Within LAK with a full core hole on r2SCAN geometries, an O atom (neighbours Ga at 1.89 Å (which has 5 O), In at 2.14 Å (6 O), In at 2.21 Å (6 O), In at 2.37 Å (5 O)) in amorphous In-Ga-Zn-O (In:Ga:Zn = 3:1:2) (defect-free, melt-quenched sample 7, broadened by 1 eV, energy scale aligned to the experimental peak of ZnO) (remark: such values missed their lab check; a learned potential made the glass) is found to have an onset of the O K-edge absorption (where the cross-section reaches 0.25 Mb) of 531.87 eV, a centroid of the O K-edge absorption (over 528 to 548 eV) of 538.59 eV, a peak energy of the O K-edge absorption (1st of 2 peaks) of 533.8 eV and a peak energy of the O K-edge absorption (2nd of 2 peaks) of 538.8 eV.
Within r2SCAN with a full core hole, an O atom (neighbours Ga at 1.81 Å (which has 4 O), Zn at 1.93 Å (4 O), Zn at 1.95 Å (4 O)) in low-density non-crystalline InGaZnO4 (mass density 5.24 g/cm³) (defect-free, melt-quenched sample 5, broadened by 1 eV, energy scale aligned to the experimental peak of ZnO) (remark: such values missed their lab check; a learned potential made the glass) is found to have an onset of the O K-edge absorption (where the cross-section reaches 0.25 Mb) of 532.20 eV, a centroid of the O K-edge absorption (over 528 to 548 eV) of 538.85 eV, a peak energy of the O K-edge absorption (1st of 3 peaks) of 533.9 eV, a peak energy of the O K-edge absorption (2nd of 3 peaks) of 536.6 eV and a peak energy of the O K-edge absorption (3rd of 3 peaks) of 538.6 eV.
Within r2SCAN with a full core hole, a random O atom in amorphous In-Zn oxide (In:Zn = 1:2) (defect-free) (remark: such values missed their lab check; a learned potential made the glass) is found to have an onset of the O K-edge absorption (where the cross-section reaches 0.25 Mb, with 1 eV broadening, calibrated to ZnO's measured peak, mean over the 6 sites where it's bonded to 3 In and 1 Zn) of 531.66 eV, an onset of the O K-edge absorption (where the cross-section reaches 0.25 Mb, with 1 eV broadening, calibrated to ZnO's measured peak, mean over the 19 sites where it's bonded to 1 In and 3 Zn) of 531.91 eV, an onset of the O K-edge absorption (where the cross-section reaches 0.25 Mb, with 1 eV broadening, calibrated to ZnO's measured peak, mean over the 3 sites where it's bonded to 4 Zn) of 532.23 eV, a centroid of the O K-edge absorption (over 528 to 548 eV, with 1 eV broadening, calibrated to ZnO's measured peak, mean over 56 sites) of 538.40 eV, a centroid of the O K-edge absorption (over 528 to 548 eV, with 1 eV broadening, calibrated to ZnO's measured peak, lowest of 56 sites) of 537.83 eV and a centroid of the O K-edge absorption (over 528 to 548 eV, with 1 eV broadening, calibrated to ZnO's measured peak, highest of 56 sites) of 538.89 eV.
Within LAK with a full core hole on r2SCAN geometries, an O atom (neighbours Zn at 2.04 Å (which has 4 O), Zn at 2.06 Å (4 O), Zn at 2.07 Å (4 O), In at 2.36 Å (6 O), In at 2.52 Å (6 O)) in In-Zn-O in the amorphous phase (In:Zn at. ratio 1:5) (defect-free, melt-quenched sample 5, broadened by 1 eV, energy scale aligned to the experimental peak of ZnO) (remark: such values missed their lab check; a learned potential made the glass) is found to have an onset of the O K-edge absorption (where the cross-section reaches 0.25 Mb) of 531.66 eV, a centroid of the O K-edge absorption (over 528 to 548 eV) of 538.02 eV, a peak energy of the O K-edge absorption (1st of 2 peaks) of 533.3 eV and a peak energy of the O K-edge absorption (2nd of 2 peaks) of 537.4 eV.
Within r2SCAN with half a core hole, an O atom (neighbours Zn at 1.90 Å (which has 3 O), Zn at 1.97 Å (4 O), Zn at 2.02 Å (4 O), Zn at 2.05 Å (4 O); 2.74 Å from the defect) at an O vacancy (charge +2; the missing O was bonded to 1 Ga and 3 Zn; nearest metals Zn at 2.3 Å, Zn at 2.5 Å, Zn at 2.6 Å, Ga at 2.8 Å and Zn at 3.2 Å) in amorphous In-Ga-Zn-O (In:Ga:Zn = 1:3:6) (broadening width 1 eV, energies corrected to reproduce the experimental peak in ZnO) (remark: such values missed their lab check; a learned potential made the glass; includes a lasting rearrangement of the glass) is found to have an onset of the O K-edge absorption (where the cross-section reaches 0.25 Mb) of 531.95 eV, a centroid of the O K-edge absorption (over 528 to 548 eV) of 538.62 eV, a peak energy of the O K-edge absorption (1st of 2 peaks) of 534.1 eV and a peak energy of the O K-edge absorption (2nd of 2 peaks) of 537.7 eV.
Within r2SCAN with a full core hole, an O atom (neighbours In at 2.09 Å (which has 6 O), In at 2.11 Å (6 O), In at 2.19 Å (5 O); 3.45 Å from the defect) at an O vacancy (charge 0; the missing O was bonded to 4 In; nearest metals In at 2.1 Å, In at 2.2 Å, In at 2.6 Å, In at 2.7 Å and Zn at 3.3 Å) in In-Zn-O in the amorphous phase (In:Zn at. ratio 5:1) (broadening width 1 eV, energies corrected to reproduce the experimental peak in ZnO) (remark: such values missed their lab check; a learned potential made the glass; the structure isn't a minimum in HSE06) is found to have an onset of the O K-edge absorption (where the cross-section reaches 0.25 Mb) of 530.48 eV, a centroid of the O K-edge absorption (over 528 to 548 eV) of 538.22 eV, a peak energy of the O K-edge absorption (1st of 2 peaks) of 532.7 eV and a peak energy of the O K-edge absorption (2nd of 2 peaks) of 539.5 eV.
Within LAK with a full core hole on r2SCAN geometries, an O atom (neighbours Ga at 1.84 Å (which has 4 O), Ga at 1.85 Å (5 O), Ga at 1.95 Å (5 O)) in In-Ga-O in the amorphous phase (In:Ga at. ratio 1:5) (defect-free, melt-quenched sample 2, broadened by 1 eV, energy scale aligned to the experimental peak of ZnO) (remark: such values missed their lab check; a learned potential made the glass) is found to have an onset of the O K-edge absorption (where the cross-section reaches 0.25 Mb) of 532.93 eV, a centroid of the O K-edge absorption (over 528 to 548 eV) of 538.97 eV, a peak energy of the O K-edge absorption (1st of 3 peaks) of 534.8 eV, a peak energy of the O K-edge absorption (2nd of 3 peaks) of 537.4 eV and a peak energy of the O K-edge absorption (3rd of 3 peaks) of 542.1 eV.
An O atom (neighbours In at 2.08 Å (which has 5 O), In at 2.12 Å (6 O), In at 2.18 Å (6 O)) in In-Zn-O in the amorphous phase (In:Zn at. ratio 2:1) (defect-free, melt-quenched sample 8, broadened by 1 eV, energy scale aligned to the experimental peak of ZnO) was studied in LAK with a full core hole on r2SCAN geometries (remark: such values missed their lab check; a learned potential made the glass), where its onset of the O K-edge absorption (where the cross-section reaches 0.25 Mb) equals 531.27 eV, its centroid of the O K-edge absorption (over 528 to 548 eV) equals 538.15 eV, its peak energy of the O K-edge absorption (1st of 2 peaks) equals 533.4 eV and its peak energy of the O K-edge absorption (2nd of 2 peaks) equals 538.2 eV.